DFT results

We ran r²SCAN+U on a random alloy of BaMo0.2Zr0.8(PO4)2 (C2/m) and found that its E_mix is 0.9 meV atom⁻¹, its mixing enthalpy interaction parameter is 0.069 eV per shared site, its density ρ is 3.90 g cm⁻³ and its (V − V_Vegard)/V_Vegard is 0.1 %. We ran HSE on substitutional In on the Zn site in ZnAlAsSe (#160) (remark: further charges may be stable) and found that its charge-state transition level (+/−) referenced to the VBM is 2.31 eV and its charge-state transition level (+/−) under the CBM is 0.11 eV. We ran r²SCAN+rVV10 on a tantalum triselenide(100) slab (#11) (top layer a half layer of Se, then a half layer of Se and Ta) and found that its electron work function is 5.6 eV. We ran r²SCAN on a GdFe2Si2(103) slab (#139) (top layer Fe, then Si) and found that its magnetization integrated within the sphere around each topmost Fe atom is 2.55 Bohr magnetons and its magnetization integrated within the sphere around each topmost Gd atom is 7.10 Bohr magnetons. We ran r²SCAN on a strontium metavanadate(001) slab (#62) (top layer O, then O and VO) and found that its offset of occupied surface levels above the VB edge is 0.44 eV and its direction-averaged surface stress (tensile positive) is 2.4 N/m. We ran r²SCAN+rVV10 on a PdSiSe3(001) slab (#12) (top layer Se, then Si) and found that its surface relaxation Δz of the outer Se atoms (relative to the slab center, outward positive) is -0.02 Å. We ran r²SCAN on a zirconium selenite(001) slab (#14) (top layer Se (out of SeO), then O, O (out of SeO), O, Zr, O, SeO, O, O, SeO and O) and found that its surface relaxation Δz of the outer Se atoms (relative to the slab center, outward positive) is -0.25 Å. We ran r²SCAN on the (111) surface of TaW3 (Fm-3m) (ending in Ta over W and, on the other side, ending in W over W and W) and found that its avg. surface energy γs is 3.81 J m-2 and its mean tensile surface stress τ (in-plane average) is 2.7 N/m. When the (110) surface of Ba2ZrS4 (I4/mmm) (ending in half a plane of S over Ba2ZrS2, from the bulk band edges) is calculated with r²SCAN+rVV10, the VBM depth below vacuum is 5.8 eV. When a CsUZrTe5(010) slab (#51) (top layer a half layer of Cs, then 2 Te) is calculated with r²SCAN+rVV10, the direction-averaged surface stress (tensile positive) is 0.0 N/m. We ran r²SCAN on an α-lanthanum metaborate(010) slab (top layer 2 B, then 2 O) and found that its surface relaxation Δz of the outer B atoms (relative to the slab center, outward positive) is -0.40 Å. When an orthorhombic cesium lead tribromide(100) slab (top layer Br, then Cs, from the bulk band edges) is calculated with HSE, the electron affinity χ is 2.9 eV. When the (010) surface of HgCdTe2 (Pmn21) (ending in half a plane of HgTe over HgTe, from the bulk band edges) is calculated with r²SCAN+rVV10, the VBM depth below vacuum is 5.2 eV. When an A15 Ta3Sn(100) slab (top layer a half layer of Ta, then Ta2Sn) is calculated with r²SCAN, the surface relaxation Δz of the outer Ta atoms (relative to the slab center, outward positive) is -0.19 Å. We ran r²SCAN on a TbAl4(100) slab (#74) (top layer TbAl4, then TbAl4) and found that its direction-averaged surface stress (tensile positive) is 1.5 N/m. We ran r²SCAN on a PrMnB4(110) slab (#55) (top layer PrB, then B) and found that its direction-averaged surface stress (tensile positive) is 2.4 N/m.